Simulation summary

A Cl atom (bonded to Cl, and to Zr of the surface) of intact adsorbed Cl2 on bare monoclinic-phase ZrO2 (-111) substrate (at a coverage of 0.75/nm²) was studied in PBEsol ΔSCF on r2SCAN+rVV10 geometries (remark: its lab check passed, but had no case like this; at best metastable, as a reacted form is lower; less sure, as electrons probably drifted into a level that the hole pulls down), where its Cl 2p3/2 BE (vs. E_vac of the adsorbate-free surface, one-point calibration to experiment) equals 206.05 eV.
A Cl atom (in Cl2H2O2W; bonded to W; accepting an H bond from O) of the adsorbed product of the step O-WCl3(OH)* + H2O → O-WCl2(OH)2* + HCl (earlier: WCl5 binds at O-H and loses Cl as HCl, then H2O replaces the grafted group's Cl with OH, releasing HCl) on hydroxylated α-cristobalite SiO2(101) (single silanols, 4.9 OH/nm²) (at a coverage of 0.61/nm²) was studied in HSE06 ΔSCF on r2SCAN+rVV10 geometries (remark: its lab check passed, but had no case like this; the product may have lower forms), where its Cl 2p3/2 BE (vs. E_vac of the adsorbate-free surface, one-point calibration to experiment) equals 204.27 eV.